Calculated properties

PET-OMAD-S (machine-learned potential) gives a neutral Si-site vacancy (site 1 of 6) in monoclinic Pt₄MoTaSi₆ (Pm, No. 6) (24-atom cell, from the pure elements) a formation enthalpy of 2.72 eV.